w-aluminum nitride, osmium at the aluminum position (Os_Al), charge -2, spin 3/2, about C3v symmetry, nucleus: N with 3 Al at 1.82 Å and 1 Os at 2.10 Å, 2.1 Å from the atom with the most spin by PBEsol on HSE06 geometries -> ¹⁴N Fermi contact hyperfine constant 0.03 MHz, nitrogen-14 anisotropic hyperfine parameter (A∥ − a)/2 -0.56 MHz, ¹⁴N nuclear quadrupole coupling constant 1.70 MHz, Voronoi spin population of the atom 0.127 electrons
boron nitride (F-43m), chromium at the boron position (Cr_B), charge +1, spin 1, about Td symmetry, nucleus: N with 3 B at 1.56 Å and 1 Cr at 1.77 Å, 1.77 Å from the atom with the most spin, mean of 4 alike by PBEsol on HSE06 geometries -> ¹⁴N Fermi contact hyperfine constant -3.29 MHz, nitrogen-14 anisotropic hyperfine parameter (A∥ − a)/2 -0.79 MHz, ¹⁴N nuclear quadrupole coupling constant -0.55 MHz, Voronoi spin population of the atom 0.005 electrons